Calculated properties

complex of one oxygen vacancy and 2 hydrogen atoms near the m-HfO2(001)/a-SiO2 interface, 0.2 Å into the monoclinic HfO2 from interface 1 by HISS (remark: one site in one model; includes a wider rearrangement of the stack; not checked against measurements) -> EB (positive = exothermic binding) from 2 atomic H, same charge +1 on both sides of the reaction 5.30 eV
reaction of gaseous ZrF4 with 4 SiH3N(CH3)2(g) to give solid ZrSi2, 4 CH3NCH2(g), 2 SiF2(g) and 8 H2(g) by RPBE//rev-vdW-DF2 (remark: this method missed its lab check, putting depositions too far uphill) -> ΔEel for the reaction 7.55 eV, Gibbs reaction energy at 200 °C, all gases at 1 bar each 1.18 eV, Gibbs reaction energy at 300 °C, all gases at 1 bar each 0.06 eV, Gibbs reaction energy at 400 °C, all gases at 1 bar each -1.07 eV
ionization equilibrium [Ge(C2H4NO2)2(OH)2] + H2O ⇌ H⁺ + [Ge(C2H4NO2)2(OH)3]⁻ in water, ligand, in any protonation state: glycinate by ωB97M-V/SMD//B3LYP-D4 with 12 explicit outer waters (remark: this method missed its lab check; the method's mean absolute error on like measurements is 1.6 log units) -> pKa (25 °C) 10.4, standard Gibbs free energy change for the reaction at 25 °C 59.2 kJ/mol
alpha-quartz O2Si [P3_221], S dopant on an O site neighboring an O vacancy (S_O–V_O), charge -1, spin 1/2, about C1 symmetry by r²SCAN on HSE06 geometries (remark: a lower, rearranged state exists) -> summed spin population Σρ(O) 0.30 electrons, summed spin population Σρ(S) 0.03 electrons, summed spin population Σρ(Si) 0.67 electrons
gaseous InCl2(NEt2), name: dichloro(diethylamido)indium by binary-encounter-Bethe (BEB) theory on G0W0 levels//ωB97X-D3(BJ) (remark: this method missed its lab check) -> total electron-impact ionization cross section at the peak 24.8 Å²
sapphire (Al2O3), Rh dopant on an Al site (Rh_Al), charge -2, spin 1, about C3 symmetry, nucleus: O with 4 Al at 1.80 to 2.08 Å, 4.25 Å from the atom with the most spin, mean of 3 alike by PBEsol on HSE06 geometries (remark: the sign means little, as η is near 1) -> ¹⁷O quadrupolar coupling constant CQ -2.08 MHz
the reaction SiClF2* → SiF2* + Cl* on Mo/Si-terminated tetragonal MoSi2(110) by harmonic transition-state theory on rev-vdW-DF2 (remark: this method missed its lab check on barriers) -> log10 of the forward rate constant in s⁻¹ at 200 °C 12.5, log10 of the forward rate constant in s⁻¹ at 300 °C 12.5, log10 of the forward rate constant in s⁻¹ at 400 °C 12.6, log10 of the site-normalized backward rate constant in s⁻¹ at unit coverages, 300 °C 12.1
monoclinic O2Zr [P2_1/c], Nb dopant on a Zr site neighboring an Y dopant on a Zr site (Nb_Zr–Y_Zr), charge -1, spin 1/2, about C1 symmetry, nucleus: Y with 7 O at 2.18 to 2.37 Å, part of the defect, 3.33 Å from the atom with the most spin by r²SCAN on HSE06 geometries (remark: hardly checked against measurements for such a metal; the isotropic part lacks core polarization) -> ⁸⁹Y Fermi contact coupling a_iso -1.13 MHz, axial component b of the ⁸⁹Y hyperfine tensor (where A∥ = a + 2b) -0.15 MHz
H at an interstitial site in amorphous In-Zn oxide (In:Zn = 1:1 at. ratio), 162-atom sample no. 1 by HSE06 (relaxed in HSE06) + transition-state theory with r²SCAN prefactors (remark: a learned potential made the glass; the activation energy is too high, to judge by measurements) -> log₁₀ Dq (cm² s⁻¹), q = +1, at 100 °C -16.0, log₁₀ Dq (cm² s⁻¹), q = +1, at 200 °C -13.0, log₁₀ Dq (cm² s⁻¹), q = +1, at 300 °C -11.1, log₁₀ Dq (cm² s⁻¹), q = +1, at 400 °C -9.7
substrate-free HfO2 film with a thickness of 10 cation layers, cut parallel to the (111) plane of the polar Pca21 crystal, polar axis c, with 1 × (OH⁻ added on the positive face and H⁺ added on the negative face) per 45 Å² cell by r²SCAN+rVV10 (remark: not checked against measurements) -> fraction of the bulk polar displacement present at the slab centre, along the bulk polar direction 103 %, magnitude of the in-plane relative cation–anion displacement in the middle of the slab 0.235 angstrom, relative cation–anion displacement at the centre of the film (positive for cations shifted towards the positive surface) 0.180 angstrom
Mo(110) surface with θ_O = 0.5 ML in threefold hollow sites and (2×1) order, one impact of a neutral 25 eV Ar atom, incident along the normal, aimed at a point 0.1 Å from the highest atom, which is O, on a line that passes 0.10 Å from O 1.1 Å above the top and 1.65 Å from Mo at the top, slab at 0 K, depths below the host's highest atom, negative above it by r²SCAN molecular dynamics (remark: one trajectory, not a mean) -> E_kin of the projectile at 74.2 fs 1.29 eV, E_kin of the projectile at 97.6 fs 1.55 eV, E_kin of the projectile at 121.4 fs 1.58 eV, E_kin of the projectile at 145 fs 1.55 eV, E_kin of the projectile at 169.2 fs 1.54 eV
a-In–Ga–Zn–O with cation ratio In:Ga:Zn = 1:1:4, Zn atom (bonded to 4 O at 1.93 to 2.00 Å), defect-free, quenched sample 5 by r²SCAN with semicore states (remark: such values missed their lab check; a learned potential made the glass; the sign means little, as η is near 1) -> ⁶⁷Zn NMR quadrupolar coupling parameter C_Q 17.8 MHz
beta-Si3N4 [P63/m], vacancy of Si next to interstitial H, net spin 0 μB at charge -1 and 1 μB at charge -2, in a metastable form at charge -2 by r2SCAN (remark: one charge is never the lowest (negative U); such energies were too low in their lab check) -> vertical emission energy for radiative capture of an electron by the defect in charge state -1 0.16 eV, vertical absorption energy for exciting a valence band electron to the defect at charge -1 4.82 eV
Mo3Si [Pm-3n], Ni migration by the interstitial mechanism by RPBE on r²SCAN geometries (remark: not checked against measurements) -> Em (3D) 0.49 eV, dissolution energy of Ni at the rate-limiting saddle point (reference: bulk nickel) 4.94 eV
Rh2Si [Pnma], Co2Si-type structure, axes b < a < c, in tension along [100], other stresses relaxed by r2SCAN -> ε_trans (⊥ load, ⊥ [010]) at ε_axial = +1% -0.5 %, ε_trans (⊥ load, ⊥ [010]) at ε_axial = +2.5% -1.1 %, ε_trans (⊥ load, ⊥ [010]) at ε_axial = +5% -2.1 %, ε_trans (⊥ load, ⊥ [010]) at ε_axial = +7.5% -3.1 %, ε_trans (⊥ load, ⊥ [010]) at ε_axial = +10% -3.9 %, ε_trans (⊥ load, ⊥ [010]) at ε_axial = +12.5% -4.6 %
the reaction AlH3(N(CH3)3)* → AlH3* + N(CH3)3* on Al-terminated γ-TiAl(110) precovered with 6.6 I per nm², 1.37 nm² cell by harmonic transition-state theory on rev-vdW-DF2 (remark: this method missed its lab check on clean surfaces' barriers; the surface itself rearranges; the layer rearranges into a higher form than its reference, and a lower one may exist; may include a further rebuilding of the surface; any barrier to entering the layer is left out; no saddle, and the path may rise further; may be too fast, as any rise to the separated fragments isn't counted) -> log10 γ (reaction probability per gas-phase collision with the surface, no blocking by the layer, 300 °C) -5.2
gaseous MnBr(CO)5, name: bromopentacarbonylmanganese by binary-encounter-Bethe (BEB) theory on Hartree-Fock orbitals with an ωB97M-V threshold (remark: not checked against measurements; its ionization threshold is unsure) -> total electron-impact ionization cross section at 10 eV 0.241 Å², total electron-impact ionization cross section at 12 eV 1.25 Å²
Al2Au [Fm-3m], Pd dopant on an Au site (Pd_Au) by r2SCAN (remark: not checked against measurements) -> defect formation energy of dissolved Pd, chemical potentials fixed by bulk Pd and bulk Au -0.52 eV
sinoite (N2OSi2), vanadium dopant on a Si site, charge -1, spin 1, about C1 symmetry, nucleus: N with 2 Si at 1.67 Å and 1 V at 1.95 Å, 1.95 Å from the atom with the most spin by DD-PBE0 on HSE06 geometries (remark: the sign means little, as η is near 1) -> ¹⁴N quadrupole coupling constant e²qQ/h -1.29 MHz
gas-phase dissociative electron attachment e⁻ + IrCp(CO)(thf) → Ir(CO)(thf)⁻ + Cp, thf: tetrahydrofuran by ωB97M-V//ωB97X-D3(BJ) (remark: not checked against measurements) -> 0 K thermochemical threshold energy 2.58 eV
gaseous HfCp2(OMe), name: bis(cyclopentadienyl)(methoxo)hafnium by G0W0@ωB97X-D3(BJ)//ωB97X-D3(BJ) (remark: not checked against measurements) -> IE of occupied level 13, numbered from the top with degenerate levels merged 14.9 eV, IE of occupied level 14, numbered from the top with degenerate levels merged 17.4 eV, IE of occupied level 15, numbered from the top with degenerate levels merged 17.9 eV, IE of occupied level 16, numbered from the top with degenerate levels merged 21.3 eV, IE of occupied level 17, numbered from the top with degenerate levels merged 22.4 eV, IE of occupied level 18, numbered from the top with degenerate levels merged 26.8 eV
hydrogen interstitial (H_i) in a-In-Ga-Zn-O with In:Ga:Zn = 4:2:3, 168-atom sample no. 5, Fermi level at the conduction band minimum, against ½H2 by r2SCAN (remark: a learned potential made the glass; the activation energy is too high, to judge by measurements) -> sum of the lowest formation energy and the long-range migration barrier, charge +1 -0.02 eV
CoSi2 [Fm-3m], Hf diffusing by the vacancy mechanism, starting from Hf on Co's site and a vacancy of Co, whose lowest pair has Hf moved to Si's site by r2SCAN (remark: not checked against measurements; a structure wasn't relaxed in its final electronic state; the host rearranges differently round the pair and the lone vacancy) -> solute–vacancy binding enthalpy at 0 K (positive when the pair is bound) 1.33 eV
clean MgO(100) surface, C atom (in a molecule with no bond to the surface; bonded to 3 H and N; one of 6 alike) of intact adsorbed HfCp(NMe2)3, coverage 0.71 per nm² by r²SCAN on r²SCAN+rVV10 geometries -> ground-state partial charge on C from Bader analysis 0.37 e, QTAIM charge of C in the presence of the core hole, including the hole's charge -0.78 e, gain in QTAIM electron population of the adsorbate due to the core hole (exaggerates the charge transfer) 0.11, initial-state C 1s CLS range over like atoms (max − min) 0.27 eV
a-In–Ga–Zn–O with cation ratio In:Ga:Zn = 1:4:1, O atom (bonded to 2 Ga and 1 Zn; 3.27 Å from the defect) at an O vacancy (charge 0; the missing O was bonded to 1 In, 2 Ga and 1 Zn; nearest metals Ga at 1.5 Å, Zn at 1.7 Å, Ga at 2.3 Å, In at 2.3 Å and Ga at 3.5 Å) by r2SCAN (remark: not checked against measurements; a learned potential made the glass; with the core hole its sign may differ) -> initial-state ΔBE(O 1s) vs. the O mean in the defect-free film -0.50 eV, O 1s binding energy shift without final-state effects, relative to the same atom in the absence of the defect -0.11 eV
bare Co(0001), reaction NMe2* → MeN=CH2* + H* (ligand's decomposition on a metal; following HNMe2 → NMe2* + H), 0.84 nm² cell by r²SCAN+rVV10 -> E_ZPE(TS) − E_ZPE(initial state) -0.15 eV, ZPE(final state) − ZPE(initial state) -0.13 eV
intact Si-O bond near the interface of nitrided SiO2 on Si(001), 0.9 Å into the amorphous SiO2 from interface 1, total charge 0, reaction: among the atoms of Si-O + H2O, a step that breaks O-H and forms Si-O and O-H by RPBE (remark: one path at one site in one model; the reactants have a lower arrangement; not checked against measurements) -> initial-state energy relative to the isolated neutral site and gas-phase H2O 0.37 eV
H2O* + Cl* → HCl* + OH* step on the (110) surface of RuAl with mixed Al/Ru termination by rev-vdW-DF2 (remark: this method missed its lab check) -> ΔE‡ from the separately adsorbed reactants 0.94 eV
Cu2O [Pn-3m], Cl on O's site next to Na on Cu's site, charge +1 by r2SCAN -> atoms-in-molecules (AIM) charge of one copper atom 3.2 Å from the defect's center 0.51 e, atoms-in-molecules (AIM) charge of one copper atom 3.3 Å from the defect's center 0.57 e, mean Bader charge per atom for 2 Cu atoms lying 3.4 Å from the defect center 0.55 e, Bader charge of one Cu atom 3.5 Å from the defect center (3rd highest of 3 distinct values at that distance) 0.45 e, Bader atomic charge of a single copper atom located 3.5 Å from the centre of the defect, ranked 2nd highest by value of 3 types at that distance 0.51 e, net Bader charge on a single Cu atom 3.5 Å from the defect centre, highest in value among 3 inequivalent sites there 0.57 e
aqueous-phase [Rh(C2H3O2)(H2O)5]2+, octahedral, singlet, ligand bound by 1 carboxyl O; ligand, in any protonation state: acetate by ωB97M-V/SMD//B3LYP-D4 with no outer waters -> q_IAO(Rh) 1.41 e, summed intrinsic-atomic-orbital charge over the acetate ligand -0.49 e, mean net charge per inner-sphere water molecule in the intrinsic atomic orbital basis 0.22 e, q_IAO(most positive H) 0.453 e
B3 AlP, B interstitial defect (B_i), charge +1, no free-carrier scattering, 1e20 defects/cm³ by r²SCAN + T-matrix and Boltzmann transport (remark: this method missed its lab check on dopants that give free carriers; the defect's scattering is probably a little low) -> lattice thermal conductivity (LTC) at T = 200 K 66.0 W/(m K), lattice thermal conductivity (LTC) at T = 400 K 37.7 W/(m K), lattice thermal conductivity (LTC) at T = 600 K 27.0 W/(m K)
Sb2Te3, Sb primary knock-on atom (PKA), tetradymite structure, bonded to 6 Te, 140-atom cell at 0 K, at r2SCAN+rVV10's lattice, kicked along [-0.38 -0.62 1 0.15], 31° from pointing at a bonded neighbour, on a line that passes 1.5 Å from the Te atom 2.6 Å ahead, one trajectory after a recoil of 7.57 eV by r²SCAN molecular dynamics -> PKA kinetic energy at t = 80.4 fs 0.74 eV, PKA kinetic energy at t = 116.24 fs 0.42 eV, PKA kinetic energy at t = 176.24 fs 0.23 eV, PKA kinetic energy at t = 258.74 fs 0.27 eV, PKA kinetic energy at t = 386.24 fs 0.25 eV, PKA kinetic energy at t = 573.74 fs 0.12 eV